Calculated properties

Formula & Case & Method & Remark & Result \\
\hline
amorphous In-Zn oxide (In:Zn = 2:1) & In atom (bonded to 6 O; to 5 O without the defect; 2.53 Å from the defect) at an O vacancy holding two H (charge +2; as one H on metal and a hydroxyl; the missing O was bonded to 3 In and 1 Zn; nearest metals In at 2.1 Å, In at 2.1 Å, In at 2.6 Å, Zn at 2.9 Å and In at 3.2 Å) & HSE06 on r²SCAN geometries & such values missed their lab check, which had only other elements; a learned potential made the glass; the sign means little, as η is near 1 & ¹¹⁵In nuclear quadrupole coupling constant (C_Q) -226 MHz \\
a-In-Ga-O (cation ratio In:Ga = 1:1) & In atom (bonded to 6 O at 2.05 to 2.43 Å) (the higher in coupling of 2 such), defect-free, quenched sample 7 & r²SCAN with semicore states & such values missed their lab check, which had only other elements; a learned potential made the glass & ¹¹⁵In nuclear quadrupole coupling constant (C_Q) -224 MHz \\
amorphous InGaZnO_x (In/Ga/Zn molar ratio 3/1/1) & In atom (bonded to 6 O; 3.74 Å from the defect) at an O vacancy (charge +2; the missing O was bonded to 2 In, 1 Ga and 1 Zn; nearest metals Zn at 2.3 Å, In at 2.5 Å, In at 2.7 Å, Ga at 2.9 Å and In at 3.1 Å) & HSE06 on r²SCAN geometries & such values missed their lab check, which had only other elements; a learned potential made the glass & ¹¹⁵In nuclear quadrupole coupling constant (C_Q) 255 MHz \\
a-In-Zn-O (cation ratio In:Zn = 5:1) & In atom (bonded to 6 O at 2.12 to 2.34 Å) (the 2nd highest in coupling of 3 such), defect-free, quenched sample 4 & LAK on r²SCAN geometries & such values missed their lab check, which had only other elements; a learned potential made the glass; the sign means little, as η is near 1 & ¹¹⁵In nuclear quadrupole coupling constant (C_Q) -126 MHz \\
a-In-Ga-O (cation ratio In:Ga = 2:1) & In atom (bonded to 5 O; 3.61 Å from the defect) at an O vacancy (charge +2; the missing O was bonded to 2 In and 1 Ga; nearest metals Ga at 2.0 Å, In at 2.0 Å, In at 2.5 Å, In at 3.4 Å and In at 3.4 Å) & DFT-r2SCAN & such values missed their lab check, which had only other elements; a learned potential made the glass & ¹¹⁵In nuclear quadrupole coupling constant (C_Q) -154 MHz; quadrupole asymmetry parameter η 0.42 \\
amorphous InGaZnO_x (In/Ga/Zn molar ratio 3/2/1) & In atom (bonded to 5 O at 2.04 to 2.33 Å), defect-free, quenched sample 8 & LAK on r²SCAN geometries & such values missed their lab check, which had only other elements; a learned potential made the glass & ¹¹⁵In nuclear quadrupole coupling constant (C_Q) -324 MHz \\
a-In-Ga-O (cation ratio In:Ga = 1:2) & In atom (bonded to 5 O; 3.60 Å from the defect) at an O vacancy holding one H (charge +1; as H on metal; the missing O was bonded to 3 Ga; nearest metals Ga at 1.7 Å, Ga at 1.9 Å, Ga at 2.2 Å, In at 3.2 Å and Ga at 3.7 Å) & LAK on r²SCAN geometries & such values missed their lab check, which had only other elements; a learned potential made the glass; includes a lasting rearrangement of the glass & ¹¹⁵In nuclear quadrupole coupling constant (C_Q) 302 MHz \\
amorphous InGaZnO_x (In/Ga/Zn molar ratio 4/1/1) & In atom (bonded to 5 O and 1 H; to 6 O without the defect; 2.09 Å from the defect) at an O vacancy holding one H (charge +1; as H on metal; the missing O was bonded to 2 In, 1 Ga and 1 Zn; nearest metals Ga at 1.9 Å, In at 2.3 Å, Zn at 2.5 Å, In at 2.7 Å and In at 3.9 Å) & DFT-r2SCAN & such values missed their lab check, which had only other elements; a learned potential made the glass; the sign means little, as η is near 1 & ¹¹⁵In nuclear quadrupole coupling constant (C_Q) -167 MHz; quadrupole asymmetry parameter η 0.99 \\
amorphous In-Ga-Zn oxide (In:Ga:Zn = 2:3:1) & In atom (bonded to 5 O at 2.08 to 2.16 Å), defect-free, quenched sample 8 & r²SCAN with semicore states & such values missed their lab check, which had only other elements; a learned potential made the glass & ¹¹⁵In nuclear quadrupole coupling constant (C_Q) 325 MHz \\
a-In-Ga-O (cation ratio In:Ga = 3:1) & In atom (bonded to 6 O at 2.13 to 2.33 Å) (the higher in coupling of 2 such), defect-free, quenched sample 6 & r²SCAN with semicore states & such values missed their lab check, which had only other elements; a learned potential made the glass & ¹¹⁵In nuclear quadrupole coupling constant (C_Q) -111 MHz \\
In2O3 with an amorphous structure & In atom (bonded to 5 O; to 6 O without the defect; 2.42 Å from the defect) at an O vacancy (charge +2; the missing O was bonded to 3 In; nearest metals In at 2.2 Å, In at 2.4 Å, In at 2.6 Å, In at 3.0 Å and In at 3.4 Å) & HSE06 on r²SCAN geometries & such values missed their lab check, which had only other elements; a learned potential made the glass & ¹¹⁵In nuclear quadrupole coupling constant (C_Q) 241 MHz \\
amorphous InGaZnO_x (In/Ga/Zn molar ratio 1/2/1) & In atom (with a share of the trapped electrons; neighbours O at 2.11, 2.25, 2.40 and 2.42 Å; nearest metal Ga at 2.63 Å; 1.39 Å from the defect) at an O vacancy with one H 3.9 Å away (charge -1; as H on metal; the missing O was bonded to 1 In and 2 Ga; the metals nearest to the vacant site are In at 1.4 Å, Ga at 1.7 Å, Zn at 2.2 Å, Ga at 2.8 Å and Zn at 3.6 Å) & HSE06 on r²SCAN geometries & such values missed their lab check, which had only other elements; a learned potential made the glass; metals trap two of the electrons, and in HSE06 such forms are almost never as stable as charge +1 & ¹¹⁵In nuclear quadrupole coupling constant (C_Q) -515 MHz; quadrupole asymmetry parameter η 0.17 \\
amorphous InGaZnO_x (In/Ga/Zn molar ratio 5/1/6) & In atom (bonded to 5 O at 2.07 to 2.24 Å), defect-free, quenched sample 6 & LAK on r²SCAN geometries & such values missed their lab check, which had only other elements; a learned potential made the glass & ¹¹⁵In nuclear quadrupole coupling constant (C_Q) -150 MHz \\
amorphous In-Ga-Zn oxide (In:Ga:Zn = 2:1:2) & In atom (bonded to 6 O; 3.98 Å from the defect) at an O vacancy (charge +2; the missing O was bonded to 2 In, 1 Ga and 1 Zn; nearest metals Ga at 1.6 Å, Zn at 2.1 Å, In at 2.6 Å, In at 2.8 Å and Zn at 3.4 Å) & DFT-r2SCAN & such values missed their lab check, which had only other elements; a learned potential made the glass & ¹¹⁵In nuclear quadrupole coupling constant (C_Q) -189 MHz; quadrupole asymmetry parameter η 0.10 \\
amorphous InGaZnO_x (In/Ga/Zn molar ratio 10/1/1) & In atom (bonded to 6 O; to 5 O without the defect; 2.31 Å from the defect) at interstitial H (charge -1; as a hydroxyl; nearest metals In at 2.3 Å, Zn at 2.4 Å, In at 2.5 Å, In at 2.7 Å and In at 2.9 Å) & LAK on r²SCAN geometries & such values missed their lab check, which had only other elements; a learned potential made the glass; it may ionize in a larger cell; metals trap two of the electrons, and in HSE06 such forms are almost never as stable as charge +1; includes a lasting rearrangement of the glass & ¹¹⁵In nuclear quadrupole coupling constant (C_Q) 369 MHz \\